| Formula | System | Functional | Remark | Energy of the pre-reaction complex relative to the gas-phase molecule and the bare glass [eV] |
|---|---|---|---|---|
| a-SiCN:H (39 at.% H, Si36N22C28H54) | reaction Si-N + HCl → Si-Cl + H-N of one molecule with one Si-N bond, cleavage of one typical 1.77 Å bond between the attacked Si (bonded to 3 N, 1 C) and N (bonded to 3 Si, at 118° and 122° to the cleaved bond) | r2SCAN+rVV10 | not checked against measurements; the glass is a bond-switching model; the molecule is no longer intact at the start | -0.51 |
| Si27C18O45H54 model of organosilicate glass (SiCOH) with a methyl-to-silicon ratio of 2:3 | reaction Si-CH3 + HF → Si-F + CH4 of one molecule with one Si-CH3 bond, one bond chosen for a low TS, 1.83 Å long, coordination 3 O + 1 C at the attacked Si and 3 H + 1 Si at the leaving C, angles to the bond at that C 110°, 111°, 113° | r2SCAN on r2SCAN+rVV10 geometries | not checked against measurements; the glass is a bond-switching model | -0.33 |